First-principles data

Q: What does DFT (r2SCAN) give for a film with its surfaces parallel to the (100) planes of Ca$_6$GaAl (~13 Å slab cut parallel to {110} of the tetragonal parent structure, with In occupying the outermost Al sites)?
A: The work function Φ is 2.98 eV.

Task: estimate the mBEEF result for tetragonal BaCaMg$_4$Au$_6$ (I4/mmm).
Answer: ΔE$_f$ -0.69 eV/atom

Task: estimate the HSE03 result for the tetragonal La$_2$AsTe(110) surface (P4/mmm) (9.4-Å-thick slab).
Answer: calculated electronic band gap 0.00 eV

Task: estimate the r2SCAN+rVV10 result for the tetragonal Ca$_4$PbTe$_5$(001) surface (I4/mmm) (15.8-Å-thick slab).
Answer: surface energy per unit area 0.47 J m⁻²

Task: estimate the DFT (PBEsol) result for the orthorhombic CoNi$_3$Al$_3$(100) surface (Imm2) (6.6-Å-thick slab).
Answer: spin polarization ratio near the Fermi energy -30.89 % and highest spin moment of any atom 1.255 μB

Task: estimate the r2SCAN+SOC result for a neutral vacancy on the Si sublattice (site 2 of 5) in monoclinic Ge$_7$Si$_5$ (Pm) (24-site supercell, μ_Si at the Si-rich limit) (remark: doubtful: it includes the strain energy of another functional's geometry).
Answer: formation enthalpy 3.05 eV

Task: estimate the HSE06+D3 result for an ultrathin sheet of trigonal Ag$_2$HfCl$_6$ (P$\bar{3}$1m) (layer number N = 1).
Answer: electron affinity χ 3.80 eV

Task: estimate the DFT (PBEsol) result for a neutral vacancy on the Pd sublattice in tetragonal Ir$_2$PdZn$_4$ (I4/mmm) (28-atom supercell).
Answer: average DOS within approximately ±0.4 eV of the Fermi level 0.300 states/eV per atom

Task: estimate the HISS result for the (010) surface of NaTmS2O8 (P21/m) (3.4 Å film).
Answer: highest spin moment of any atom 1.970 μB

Q: What does DFT (r2SCAN) give for Hg substituting for Al (site 1 of 3) in Pt2NiAl3 (P-4m2) (1 in 12)?
A: The unit-cell edge length a is 4.082 Å, the cell parameter along the c axis is 6.043 Å, the mean dopant-site bond length (CN = 4) is 2.672 Å and the relative change in volume per atom is 1.940 %.

Q: What does DFT (r2SCAN) give for the neutral Pd self-interstitial in tetragonal SrPd$_4$Si$_2$ (P4$_2$/mnm) (28-atom supercell)?
A: The average DOS within approximately ±0.4 eV of the Fermi level is 0.367 states/eV per atom.

Task: estimate the BEEF-vdW result for La2Pd3TiGe4 (C222).
Answer: average DOS within approximately ±0.4 eV of the Fermi level 0.527 states/eV per atom

Task: estimate the hybrid DFT (HSE06) result for the trigonal GaBNP(11$\bar{2}$0) surface (P3m1) (7.9-Å-thick slab).
Answer: surface energy per unit area 1.08 J m⁻²

Q: What does DFT (r2SCAN) give for a Ga dopant on an Ir site in cubic Nb$_3$Ir (Pm$\bar{3}$n) (6.25% Ga substitution)?
A: The average DOS within approximately ±0.4 eV of the Fermi level is 0.673 states/eV per atom.

Task: estimate the MACE-MPA-0 (machine-learned potential) result for the monoclinic Zr$_4$Ta$_2$C$_5$(010) surface (C2/m) (9.7-Å-thick slab).
Answer: surface energy per unit area 3.23 J m⁻²

Q: What does DFT (r2SCAN) give for a Zn dopant on an Ag site (site 3 of 4) in triclinic Pd$_3$Ag$_7$ (P$\bar{1}$) (1 out of 21)?
A: The energy of substitution is -0.59 eV.

Task: estimate the DFT (r2SCAN) result for the orthorhombic HfTi$_2$AlN(110) surface (Cmcm) (8.9-Å-thick slab).
Answer: surface energy per unit area 2.44 J m⁻²

Task: estimate the DFT (LDA) result for tetragonal IrRh$_2$Al$_3$ (P4/mmm).
Answer: average DOS within approximately ±0.2 eV of the Fermi level 0.293 states/eV per atom

Q: What does hybrid DFT (HSE06) give for Ge2Si (P21)?
A: The average volume per atom is 19.8 Å³/atom.

Q: What does MS0 give for ordered Rb2Te0.5S0.5Se2 (Cm)?
A: The average volume per atom is 36.0 Å³/atom.

Task: estimate the TASK result for a film with its surfaces parallel to the (110) planes of Ta$_4$Rh (approximately 10 Å thick, {310} in cubic notation, with titanium replacing the outermost tantalum).
Answer: work function Φ 3.17 eV

Q: What does DFT (r2SCAN) give for the hexagonal LaZnSi(11$\bar{2}$0) surface (P6$_3$/mmc) (6.3-Å-thick slab)?
A: The average DOS within approximately ±0.2 eV of the Fermi level is 0.570 states/eV per atom.

Task: estimate the DFT (r2SCAN) result for a neutral Ag vacancy in LaPd4Ag2 (I4/mmm) (28-atom cell, from the pure elements).
Answer: formation enthalpy 1.49 eV

Q: What does DFT (r2SCAN) give for rhombohedral La$_3$BiO (R$\bar{3}$m)?
A: The average DOS within approximately ±0.4 eV of the Fermi level is 1.036 states/eV per atom.